DFT results

Formula & Symmetry & System & Functional & Remark & Result \\
\hline
tetragonal ordered Ba$_{0.8}$Sr$_{0.2}$Zn & P4/mmm & (101)-oriented surface, 11.6 Å slab & MS1 & doubtful & N(E) within ~0.2 eV of E$_{F}$ 0.848 states/eV per atom \\
tetragonal gallium(III) sulfide & I4$_{1}$md & Ga-site Ge (Ge$_\text{Ga}$), 6.25% Ge doping & r²SCAN & - & a-axis length 6.811 Å; unit cell dimension c 10.61 Å; ⟨d$_{NN}$⟩ (dopant site, 4-fold coordination) 2.418 Å; relative change in volume per atom 0.623 % \\
SrOsO3 & C2/m & (001) surface, 16.4 Å film & r²SCAN & - & average nearest-neighbor distance 2.005 Å; vertical distance between the film's topmost and bottommost nuclei 14.98 Å; minimum atomic pair distance r$_{min}$ 1.732 Å \\
tetragonal Mo$_{2}$Pd$_{3}$ & I4/mmm & - & r²SCAN & - & N(E) within ~0.2 eV of E$_{F}$ 0.857 states/eV per atom \\
cubic AlCuIrNb & F-43m & - & r²SCAN & - & mean atomic volume 14.6 Å^3/atom \\
CaLaPt2Ni6B2 & P6/mmm & neutral Ni-on-B antisite, 36-atom cell, from the pure elements & PET-OMat-S (machine-learned potential) & - & formation enthalpy 2.78 eV \\
LiSr3IrO6 & R-3c & - & MS-B86bl & - & N(E) within ~0.4 eV of E$_{F}$ 0.349 states/eV per atom; spin polarization near the Fermi level -73.00 %; maximum local spin moment 1.113 Bohr magnetons \\
orthorhombic Ge$_{2}$Sn & Imma & (110)-oriented surface, H-terminated 11.9 Å slab & r²SCAN & - & slab thickness between the outermost non-H nuclei 11.20 Å; minimum interatomic distance excluding H atoms 2.444 Å \\